1. alpha-quartz silicon dioxide, C–P defect pair (C_Si–P_Si), charge 0, spin 1/2, about C1 symmetry, nucleus: O with 1 C at 1.37 Å and 1 Si at 1.63 Å, 1.37 Å from the atom with the most spin: r²SCAN on HSE06 geometries (remark: this charge is never the stable one; in a test radical the isotropic part was over 25% off the all-electron value) a_iso(¹⁷O) -24.7 MHz, ¹⁷O anisotropic hfi parameter (A∥ − a)/2 -18.3 MHz
2. clean W(110), reaction [S]* + Mo(NtBu)2(NMe2)2 → NMe2* + [S]Mo(NtBu)2(NMe2)* (Mo(NtBu)2(NMe2)2 = bis(tert-butylimido)bis(dimethylamido)molybdenum) at a full inhibitor layer of butanethiol (bound by BuSH → C4H9* + S* + ½ H2; 2.7 per nm²), 10 Pa gas pressure, 1.48 nm² cell: transition-state theory on optB88-vdW//r²SCAN+rVV10 (remark: not checked against measurements; an unconfirmed saddle; the product can fall back, so it assumes a further step that takes 1 s; the separated products may be too high; with estimated vibrations) log10 of the site-normalised net rate (s⁻¹) at 150 °C, parallel reactions not considered -20.0, log10 of the site-normalised net rate (s⁻¹) at 250 °C, parallel reactions not considered -20.0, log10 of the site-normalised net rate (s⁻¹) at 350 °C, parallel reactions not considered -19.9